Simulation summary

- SrCaLa2Pt (P4/mmm): DFT (r2SCAN) nearest neighbours (La–Pt) 2.87 Å, nearest neighbours (Ca–Pt) 2.98 Å, nearest neighbours (Sr–Ca) 4.06 Å
- Li5Mn2Fe3O10 (P-1): r2SCAN+U nearest neighbours (Mn–O) 1.85 Å, nearest neighbours (Fe–O) 1.94 Å, nearest neighbours (Li–O) 1.95 Å
- BaZn2Ga2 (P4/nmm): DFT (r2SCAN) nearest neighbours (Zn–Ga) 2.62 Å, nearest neighbours (Ba–Zn) 3.43 Å
- Th7Fe3 (P63mc): DFT (r2SCAN) nearest neighbours (Th–Fe) 2.71 Å
- Ca3Ta4O12F2 (R-3m): DFT (r2SCAN) nearest neighbours (Ta–O) 1.97 Å, nearest neighbours (Ca–F) 2.20 Å
- Cu2Ag4Au5 (Pbam): DFT (r2SCAN) nearest neighbours (Cu–Au) 2.62 Å, nearest neighbours (Cu–Ag) 2.73 Å, nearest neighbours (Ag–Ag) 2.86 Å, nearest neighbours (Au–Au) 2.86 Å
- Rb6AtCl5 (C2/m): r2SCAN+rVV10 nearest neighbours (Rb–Cl) 3.16 Å, nearest neighbours (Rb–At) 3.56 Å
- Co3RhSb4 (P2/m): DFT (r2SCAN) nearest neighbours (Co–Sb) 2.55 Å, nearest neighbours (Co–Rh) 2.64 Å
- Tl2AgCdBr5 (Cmc21): r2SCAN+rVV10 nearest neighbours (Ag–Br) 2.58 Å, nearest neighbours (Cd–Br) 2.77 Å, nearest neighbours (Tl–Br) 3.20 Å
- Rb2N2Cl (C2/m): r2SCAN+rVV10 nearest neighbours (N–N) 1.17 Å, nearest neighbours (Rb–N) 2.91 Å, nearest neighbours (Rb–Cl) 3.25 Å
- lead(IV) oxide (P21/m): r2SCAN+rVV10 nearest neighbours (O–O) 1.21 Å, nearest neighbours (Pb–O) 2.18 Å
- La6YRh4 (P1): DFT (r2SCAN) nearest neighbours (La–Rh) 2.67 Å, nearest neighbours (Y–Rh) 2.73 Å
- K2PtNp3O12 (R-3m): DFT (r2SCAN) nearest neighbours (Pt–O) 1.98 Å, nearest neighbours (Np–O) 1.99 Å, nearest neighbours (K–O) 3.14 Å
- SrIn4 (C2/m): DFT (r2SCAN) nearest neighbours (In–In) 2.88 Å, nearest neighbours (Sr–In) 3.50 Å
- SnP4O12 (C2/c): DFT (r2SCAN) nearest neighbours (P–O) 1.45 Å, nearest neighbours (Sn–O) 2.00 Å
- SrCaY2 (P4mm): DFT (r2SCAN) nearest neighbours (Y–Y) 3.49 Å, nearest neighbours (Ca–Y) 3.74 Å, nearest neighbours (Sr–Sr) 3.86 Å
- Sr2CaMg5 (I4/mmm): DFT (r2SCAN) nearest neighbours (Ca–Mg) 3.28 Å, nearest neighbours (Mg–Mg) 3.28 Å, nearest neighbours (Sr–Mg) 3.56 Å
- Na2DyBiSe4 (P2/m): r2SCAN+rVV10 nearest neighbours (Dy–Se) 2.87 Å, nearest neighbours (Bi–Se) 2.93 Å, nearest neighbours (Na–Se) 2.98 Å
- La2AgBi (P4/mmm): r2SCAN+rVV10 nearest neighbours (La–Ag) 3.39 Å, nearest neighbours (La–Bi) 3.39 Å
- CeTeI (Pmmn): r2SCAN+rVV10 nearest neighbours (Ce–I) 3.15 Å, nearest neighbours (Ce–Te) 3.17 Å
- Ni5Rh2Pt5 (C2/m): DFT (r2SCAN) nearest neighbours (Ni–Rh) 2.61 Å, nearest neighbours (Ni–Pt) 2.62 Å, nearest neighbours (Pt–Pt) 2.64 Å
- CaScGe2 (Amm2): DFT (r2SCAN) nearest neighbours (Ge–Ge) 2.58 Å, nearest neighbours (Ca–Ge) 2.88 Å, nearest neighbours (Sc–Ge) 2.91 Å
- La4AlSi (R3m): DFT (r2SCAN) nearest neighbours (Al–Al) 2.99 Å, nearest neighbours (La–Si) 3.02 Å, nearest neighbours (La–Al) 3.35 Å
- HfTiCo2Ir2Zn2 (P-4m2): DFT (r2SCAN) nearest neighbours (Co–Zn) 2.59 Å, nearest neighbours (Ir–Zn) 2.59 Å, nearest neighbours (Ti–Co) 2.59 Å, nearest neighbours (Ti–Ir) 2.59 Å, nearest neighbours (Hf–Co) 2.66 Å
- Fe3Rh (P4/mmm): DFT (r2SCAN) nearest neighbours (Fe–Fe) 2.50 Å, nearest neighbours (Fe–Rh) 2.57 Å
- C4H5N5O4 (Pc): r2SCAN+rVV10 nearest neighbours (H–N) 1.01 Å, nearest neighbours (C–H) 1.09 Å, nearest neighbours (O–N) 1.23 Å, nearest neighbours (N–N) 1.30 Å, nearest neighbours (C–N) 1.32 Å
- MnRh5Zn2 (I4/mmm): DFT (r2SCAN) nearest neighbours (Rh–Zn) 2.62 Å, nearest neighbours (Mn–Rh) 2.66 Å, nearest neighbours (Rh–Rh) 2.66 Å
- Rb3CdZn2F9 (P-3m1): DFT (r2SCAN) nearest neighbours (Zn–F) 2.03 Å, nearest neighbours (Cd–F) 2.22 Å, nearest neighbours (Rb–F) 2.95 Å
- InAl3Sb4 (P-43m): r2SCAN+rVV10 nearest neighbours (Al–Sb) 2.68 Å, nearest neighbours (In–Sb) 2.79 Å
- La5Ag4Zn (P4/mmm): DFT (r2SCAN) nearest neighbours (La–Zn) 3.24 Å, nearest neighbours (La–Ag) 3.30 Å
- CsCe2CuTe4 (Cmcm): r2SCAN+rVV10 nearest neighbours (Cu–Te) 2.64 Å, nearest neighbours (Ce–Te) 3.11 Å, nearest neighbours (Cs–Te) 3.68 Å
- TlAgNpBr6 (P-31c): r2SCAN+U nearest neighbours (Np–Br) 2.78 Å, nearest neighbours (Ag–Br) 2.88 Å, nearest neighbours (Tl–Br) 3.30 Å